{"formula": "Sr4SnSe5", "sg": "I4, tetragonal", "case": "negative charge carriers (e⁻)", "xc": "r2SCAN + SOC", "600 K Seebeck coefficient when doped to 1e+18 carriers per cubic centimeter [μV K⁻¹]": -678, "600 K Seebeck coefficient when doped to 1e+19 carriers per cubic centimeter [μV K⁻¹]": -480, "600 K Seebeck coefficient when doped to 1e+20 carriers per cubic centimeter [μV K⁻¹]": -280, "600 K Seebeck coefficient when doped to 1e+21 carriers per cubic centimeter [μV K⁻¹]": -78}
{"formula": "TlCu3Se2", "sg": "C2/m, monoclinic", "case": "negative charge carriers (e⁻)", "xc": "HSE06 + SOC", "600 K Seebeck coefficient when doped to 1e+18 carriers per cubic centimeter [μV K⁻¹]": -534, "600 K Seebeck coefficient when doped to 1e+19 carriers per cubic centimeter [μV K⁻¹]": -365, "600 K Seebeck coefficient when doped to 1e+20 carriers per cubic centimeter [μV K⁻¹]": -192, "600 K Seebeck coefficient when doped to 1e+21 carriers per cubic centimeter [μV K⁻¹]": -67}
{"formula": "Sc4OsCl4", "sg": "C2/c, monoclinic", "case": "holes in the valence band", "xc": "HSE06 + SOC", "600 K Seebeck coefficient when doped to 1e+18 carriers per cubic centimeter [μV K⁻¹]": 732, "600 K Seebeck coefficient when doped to 1e+19 carriers per cubic centimeter [μV K⁻¹]": 534, "600 K Seebeck coefficient when doped to 1e+20 carriers per cubic centimeter [μV K⁻¹]": 335, "600 K Seebeck coefficient when doped to 1e+21 carriers per cubic centimeter [μV K⁻¹]": 136}
{"formula": "Ca3WO6", "sg": "R-3, rhombohedral", "case": "negative charge carriers (e⁻)", "xc": "r2SCAN + SOC", "600 K Seebeck coefficient when doped to 1e+18 carriers per cubic centimeter [μV K⁻¹]": -738, "600 K Seebeck coefficient when doped to 1e+19 carriers per cubic centimeter [μV K⁻¹]": -539, "600 K Seebeck coefficient when doped to 1e+20 carriers per cubic centimeter [μV K⁻¹]": -341, "600 K Seebeck coefficient when doped to 1e+21 carriers per cubic centimeter [μV K⁻¹]": -144}